[DFT (r2SCAN)] n = 2 Ruddlesden–Popper Sr3Ti2O7: formation enthalpy = -3.4 eV per atom